Computed values

formula  symmetry  system  functional  remark  result
monoclinic Ge2Ni2Pd4Sn  Pm  -  TPSS  doubtful: it includes the strain energy of another functional's geometry  ΔH_f -0.47 eV/atom
Ga2TeSe  P-6m2  neutral Se interstitial, 32-atom cell, from the pure elements  PET-OMAD-S+D3(BJ) (machine-learned potential)  -  formation energy E_f 0.79 eV